Calculated properties

Q: What does hybrid DFT (HSE06) give for Cd3Se2Br2 (#115)?
A: The theoretical minimum direct energy gap is 2.26 eV.

Task: estimate the r2SCAN+rVV10 result for RbB2F7 (#113) (remark: without LO-TO splitting).
Answer: highest optical phonon frequency at Γ 1263 cm^-1